When C on Al's site next to N on O's site in α-Al2O3 in R-3c (charge -1, spin 1/2, about C1 symmetry, nucleus: Al with 6 O at 1.75 to 2.12 Å, 3.15 Å from the atom with the most spin) is calculated with r2SCAN on HSE06 geometries (remark: this charge is never the stable one; the isotropic part lacks core polarization), the ²⁷Al Fermi contact coupling A$_{iso}$ is 18.9 MHz and the ²⁷Al dipolar hyperfine coupling b (A$_∥$ = a$_{iso}$ + 2b) is 1.42 MHz.